First-principles data

DFT (PBEsol) predicts that the (11-20) surface of CuGaSSe [P3m1] (7.7 Å film) has a surface energy of 0.21 J/m^2.

r2SCAN meta-GGA gives the (100) surface of tetragonal Li₃PS₄ [I4̄2m] (5.5 Å thick) (remark: doubtful: it includes the strain energy of another functional's geometry) a surface energy of 0.51 J/m^2.

DFT (PBEsol) gives the (001) surface of orthorhombic Au₂AgSn [Cmcm] (7.4 Å thick) a surface energy of 0.69 J/m^2.

MACE-MPA-0 (machine-learned potential) gives the (110) surface of rutile HfO2 [P42/mnm] (6.9 Å film) a surface energy of 0.73 J/m^2.

BLYP predicts that the (010) surface of β-WP₂ (5.6 Å thick) has a surface energy of 0.90 J/m^2.

r2SCAN meta-GGA gives the (110) surface of CsCl-type VFe (8.0 Å thick) (remark: doubtful: it includes the strain energy of another functional's geometry) a surface energy of 2.55 J/m^2.

DFT (PBE) gives the (100) surface of tetragonal ZrLi [P4/nmm] (6.0 Å thick) (remark: doubtful: it includes the strain energy of another functional's geometry) a surface energy of 1.13 J/m^2.

r2SCAN meta-GGA predicts that the (001) surface of cubic MoO₂ [Fd3̄m] (6.1 Å thick) has a surface energy of 0.29 J/m^2.

DFT (PBE) gives the (010) surface of orthorhombic FeCoAs₂ [Pmn2₁] (15.6 Å thick) (remark: doubtful: it includes the strain energy of another functional's geometry) a surface energy of 2.07 J/m^2.

DFT-LDA gives the (010) surface of monoclinic In₃AlGaN₂As₃ [Cm] (5.8 Å thick) (remark: doubtful: it includes the strain energy of another functional's geometry) a surface energy of 0.76 J/m^2.

PET-OMat-S (machine-learned potential) predicts that the (110) surface of cubic HfCoSi [F4̄3m] (8.2 Å thick) has a surface energy of 1.59 J/m^2.

DFT (PBEsol) gives the (111) surface of cubic Au₃Zn [Pm3̄m] (9.3 Å thick) a surface energy of 0.90 J/m^2.

DFT (PBEsol) gives the (001) surface of tetragonal PdAu₂ [I4/mmm] (6.0 Å thick) a surface energy of 1.28 J/m^2.

r2SCAN meta-GGA predicts that the (11-20) surface of TaNbCN [P3m1] (6.0 Å film) has a surface energy of 3.01 J/m^2.

DFT-LDA gives the (110) surface of Fe2Ni [Cmme] (5.8 Å film) (remark: doubtful: it includes the strain energy of another functional's geometry) a surface energy of 3.14 J/m^2.

DFT-LDA gives the (110) surface of CsKO [F-43m] (4.7 Å film) a surface energy of 0.21 J/m^2.